Simulation summary

Calculations on the reaction Ga(C2H5)* + F* + Zn(C2H5)2(g) → Ga(C2H5)2* + ZnF(C2H5)(g) at a top Ga atom (originally bonded to 5 F) on fivefold site on the (01-12) surface of GaF3 (surface unit cell of 2.01 nm²) with RPBE//r2SCAN+rVV10 (remark: not checked against measurements; a state may be metastable) yield a ΔE_rxn for the ligand-uptake step of -0.03 eV.
Calculations on Ta segregant at the N-terminated Rh(111)/TiN(111) coincidence interface (1 solute per 1.00 nm², 16:13 surface unit cell match, twist angle 13.9°, TiN strain -0.4% and -0.4%) with DFT (PBEsol) (remark: the same calculation in r2SCAN missed its lab check; an idealized interface, with no sites tried inside the TiN) yield an effect of solute on work of separation, per solute atom, Rice-Wang (positive = cohesion-enhancing, negative = embrittling), Rh-side fracture surface carrying the solute of 0.90 eV.
Calculations on Nb in an interstitial position (Nb_i) in cubic WN (tungsten mononitride) (space group Pm-3m, cubic) with RPBE on r2SCAN geometries (remark: not checked against measurements) yield a dissolution energy of Nb, referenced to bulk Nb of -0.55 eV.
Calculations on CH3CHI adsorbed on Ru(0001) precovered with 1.3 PhEt per nm² (1.59 nm² cell, PhEt: ethylbenzene) with rev-vdW-DF2 (remark: this method missed its lab check on clean surfaces; an adsorbed state may be short-lived) yield a ΔE_form with CH4, HI and H2 gases as the energy reference of 1.96 eV.
Calculations on the reaction O-SiHCl2* + H2O → O-SiCl2(OH)* + H2 (co-reactant's ligand exchange; following O-H* + SiHCl3 → O-SiHCl2* + HCl; the grafted Si is bonded to one O of the surface) on α-cristobalite SiO2(101) at a hydroxyl coverage of 4.9 nm⁻² (one OH per silanol Si) (1.63 nm² surface cell) with r2SCAN+rVV10 yield a ZPE(TS) − ZPE(adsorbed reactants) of -0.10 eV, a vibrational zero-point contribution to the saddle-point energy relative to the reactants at infinite separation of 0.01 eV, a zero-point energy correction to the adsorption energy before reaction of 0.11 eV and a ZPE correction to the reaction energy from separated reactants to separated products of -0.13 eV.
With LAK with a full core hole on r2SCAN geometries, we obtain for an O atom (of a hydroxyl; neighbours Zn at 1.98 Å (which has 4 O), Zn at 2.00 Å (4 O), In at 2.20 Å (5 O); H at 1.007 Å; 1.01 Å from the defect) at interstitial H (charge +1; as a hydroxyl; nearest metals Zn at 2.4 Å, Zn at 2.4 Å, In at 2.6 Å, Ga at 2.7 Å and In at 2.9 Å) in amorphous indium gallium zinc oxide with an atomic ratio of In:Ga:Zn = 5:1:6 (spectral broadening 1 eV, measured ZnO peak used as the energy calibration standard) (remark: not checked against measurements; a learned potential made the glass) a σ_peak of the O K-edge absorption (single peak) of 1.59 Mb.
With rev-vdW-DF2, we obtain for HCOOH(ads) → CHOH(ads) + O(ads) on Mo(321) at a F precoverage of 10.8 nm⁻² (1.11 nm² surface supercell) (remark: this method missed its lab check on clean surfaces' barriers) an activation energy (Ea) relative to the adsorbed reactant state of 0.30 eV, a reverse activation energy relative to the separately adsorbed products of 0.93 eV and a ΔETS relative to the clean surface (gas-phase reference for both) of 1.02 eV.
Calculations on dissociation of adsorbed CHCHCCH into adsorbed CHCCH and CH on the (110) surface of tetragonal MoSi2, Mo/Si-terminated with harmonic transition-state theory on optB88-vdW//rev-vdW-DF2 (remark: the same calculation in rev-vdW-DF2 missed its lab check on barriers) yield a log10 of the forward rate coefficient in s⁻¹ at 200 °C of -1.9, a log10 of the forward rate coefficient in s⁻¹ at 300 °C of 0.8, a log10 of the forward rate coefficient in s⁻¹ at 400 °C of 2.8 and a 300 °C reverse rate constant per site at unit coverages, log10(k/s⁻¹) of -3.9.
With LAK on r2SCAN geometries, we obtain for an In atom (bonded to 7 O; to 6 O without the defect; 2.60 Å from the defect) at interstitial H (charge -1; as a hydroxyl; nearest metals In at 2.6 Å, In at 2.7 Å, In at 2.8 Å, In at 2.8 Å and In at 2.9 Å) in In2O3 in the amorphous state (remark: such values missed their lab check, which had only other elements; a learned potential made the glass; metals trap two of the electrons, and in HSE06 such forms are almost never as stable as charge +1; includes a lasting rearrangement of the glass) a QCC C_Q for In-115 of 188 MHz.
Calculations on the aqueous cleavage of the Si-O bond of Si(OSiH3)2(CH3)-OSiH3 (a cluster model of a low-k organosilicate) by H3PO4 with H3O⁺ (3 further explicit waters, etchant at 1 mol/L, its parts already together, direct path with no adduct) with r2SCAN-D4/SMD//B3LYP-D4 (remark: this method missed its lab check; the change with temperature is unreliable) yield a decadic logarithm of the Eyring–Polanyi rate per bond in s⁻¹ at 80 °C with the pre-formed etchant complex at 1 mol dm⁻³ of -0.9 and a decadic logarithm of the Eyring–Polanyi rate per bond in s⁻¹ at 160 °C with the pre-formed etchant complex at 1 mol dm⁻³ of -0.3.
With harmonic transition-state theory on RPBE//rev-vdW-DF2, we obtain for C–SiH3 bond scission in cyclo[CH(SiH3)CHCHCHCH]* giving (Cp)* + SiH3* on Ni/Si-terminated NiSi(010) (lattice axes b < a < c) a log10 of the forward rate coefficient in s⁻¹ at 200 °C of 0.9, a log10 of the forward rate coefficient in s⁻¹ at 300 °C of 3.2, a log10 of the forward rate coefficient in s⁻¹ at 400 °C of 4.8 and a log10 γ at 300 °C, γ = reaction probability per gas-surface collision of -8.0.
With rev-vdW-DF2, we obtain for the surface reaction Al(CH3)Cl2(ads) → Al(CH3)Cl(ads) + Cl(ads) on CoAl(110) (Al/Co termination, Al precoverage 13.2 nm⁻²) (0.91 nm² surface supercell) (remark: the saddle has no imaginary mode on a rigid slab; a reactant or product has no intact minimum; further bonds break past the saddle) a TS Al···Cl distance (bond cleavage) of 3.81 Å, a transition-state net Bader charge of the adsorbate of -1.28 e and a ZPVE correction to the forward barrier height of 0.00 eV.
With r2SCAN meta-GGA, we obtain for Si on C's site near the interface of Al2O3 on 4H-SiC(0001) (3.2 Å into the 4H-SiC from interface 2, the C face, (000-1), of 4H-SiC against Al2O3, at a site bonded to 4 Si) (remark: one site in one model; one charge is only metastable; the same calculation in HSE06 missed its lab check) a defect level (+2/+1) above EV of 4H-SiC of -0.22 eV.
With PBEsol on r2SCAN geometries, we obtain for the recoil ejection of Br from the surface of clean Ge(100)-p(2×2) (buckled dimers) + 3.1 HBr/nm² (outermost Br atom with 1 Br-Ge bond to the surface, recoil along the outward surface normal, 1.28 nm² cell, 0 K) (remark: the same calculation in r2SCAN missed its lab check on differences between elements' cohesive energies) an E_removal (neutral Br to infinite separation, unrelaxed) of 3.45 eV.
Calculations on a Si vacancy near the SiO2/Si0.75Ge0.25(110) interface (Si0.75Ge0.25 strained to Si) (6.5 Å from interface 2 toward the Si0.75Ge0.25 interior, site neighbours 2 Ge + 2 Si, Fermi level at the valence-band edge of Si0.75Ge0.25, relative to elemental Si) with HISS (remark: one site in one model; not checked against measurements) yield a formation energy of the +2 charge state of 4.15 eV, a formation energy of the +1 charge state of 3.90 eV, a formation energy of the 0 charge state of 3.91 eV and a formation energy of the -1 charge state of 4.70 eV.
Calculations on the reaction IrCl(CO)3* → Ir(CO)3* + Cl* on Si-terminated IrSi(011) (axes b < a < c) precovered with 10.2 H per nm² (1.57 nm² surface supercell) with harmonic transition-state theory on RPBE//rev-vdW-DF2 (remark: the layer rearranges into a higher form than its reference, and a lower one may exist; any barrier to entering the layer is left out; may be too fast, as any rise to the separated fragments isn't counted) yield a log₁₀ of the reaction probability per gas-surface collision at 300 °C, without blocking by the layer of -10.2.
Calculations on Cd on Zn's site at the threading mixed (a+c) dislocation in ZnO (space group P63mc) (Burgers vector 1/3⟨11-23⟩, line along [0001], glide plane (1-100), lowest core structure found, one defect per 10.4 Å of line) with r2SCAN meta-GGA (remark: this method missed its lab check in Si; may not be converged with the cell's size) yield a dislocation binding energy for a Fermi level 0.11 eV above the valence band maximum, positive if attractive of 0.57 eV and a dislocation binding energy for a Fermi level 1.19 eV above the valence band maximum, positive if attractive of 0.57 eV.
With ωB97M-V/C-PCM//B3LYP-D4, we obtain for the aqueous cleavage of the Si-Si bond of SiH(OSiH3)(SiH3)-SiH3 (a cluster model of silicon's native oxide) by water (helped by H3PO4) (3 further explicit waters, etchant at 1 mol/L, associative path) (remark: this method missed its lab check) a free energy of activation ΔG_act (25 °C, max. rise from reactants or any prior minimum) of 134.1 kJ/mol and a log10 of the reaction rate per bond in 1/s from the Eyring equation at 25 °C with 1 M etchant of -10.7.
Calculations on (010)-oriented α-MoO3 with 1.5 HBr/nm² adsorbed on a previously adsorbate-free surface (surface unit cell of 1.29 nm²) with rev-vdW-DF2//r2SCAN+rVV10 (remark: the slab may be too thin) yield a change in vacuum level on surface modification, aligned to the potential in the slab interior of -0.04 eV.
Calculations on a substitutional W impurity at the Hf site (WHf) in ferroelectric orthorhombic hafnium dioxide (N↑ − N↓ equivalent to 0 μB at q = -4 and 1 μB at q = -5) with HISS (remark: one charge is never the lowest (negative U); an unsure charge correction; the host itself traps this carrier about as well; this method missed its lab check) yield an ε(4-/5-) − Ev of 6.55 eV and an Ec − ε(4-/5-) of 0.42 eV.
With HSE06 hybrid DFT, we obtain for the Al-Mg pair (AlGa–MgGa) in β-gallia (space group C2/m, monoclinic) (charge 0, spin 1/2, on the Ga site with 6 O at a mean 2.00 Å and the Ga site with 6 O at a mean 2.00 Å, about C1 symmetry, nucleus: Mg with 6 O at 1.97 to 2.17 Å, part of the defect, 2.17 Å from the atom with the most spin) (remark: the isotropic part lacks core polarization) a smallest-magnitude principal value of the ²⁵Mg hyperfine tensor of 1.28 MHz, a ²⁵Mg HFC principal component Aii (middle in magnitude) of 2.06 MHz and a largest-magnitude ²⁵Mg A-tensor eigenvalue of 2.07 MHz.
With PBEsol ΔSCF on HSE06 geometries, we obtain for the mean line of the regular O atoms inside the β-Ga2O3 in a stack of amorphous SiO2 on β-Ga2O3(001) (remark: one small model of the interface) a core-level O 1s binding energy (from the valence band maximum of β-Ga2O3, calibrated to one measured line) of 529.08 eV.
With optB86b-vdW on r2SCAN geometries, we obtain for Ti solute in cubic Ni3Si (trinickel silicide) (space group Pm-3m, cubic) (Δμi ≤ 0 and vacancy E_f ≥ 0 as the only bounds on the rich limits, no limits from other compounds) (remark: the same calculation in r2SCAN missed its lab check; this route is in doubt) an activation energy for Ni-vacancy-mediated diffusion at equilibrium under Ni-rich conditions, referenced to the most stable site of 4.06 eV and a Q (V_Ni mechanism, equilibrium, Si-rich, from the most stable site) of 1.81 eV.
With RPBE//rev-vdW-DF2, we obtain for MoCl4* → MoCl3* + Cl* on the Si-terminated Mo5Si3(110) surface (remark: this method puts whole depositions too far uphill; a bond is so stretched that an adsorbate may be little more than its pieces) a ΔE_rxn (species adsorbed separately) of -1.33 eV.